{"formula": "Nb3 O10 Sb1", "sg": "Cm, No. 8", "xc": "DFT-PBEsol", "mean distance from Sb to its 6 nearest neighbours [Å]": 1.999, "mean distance from Nb to its 6 nearest neighbours [Å]": 2.007}